First-principles data

[r2SCAN+rVV10 on rev-vdW-DF2 geometries] Al(111) (clean surface), ordered monolayer of the thiol C18H38S (R-SH → RS* + ½ H2, R = octadecyl) (remark: not checked against measurements; a thicker slab binds a little more weakly; a small difference, which magnifies errors): grafting energy per additional molecule between grafting densities of 3.63 and 4.15 nm⁻² (negative = favourable) = -1.8 eV, grafting energy per additional molecule between grafting densities of 4.15 and 4.84 nm⁻² (negative = favourable) = -2.4 eV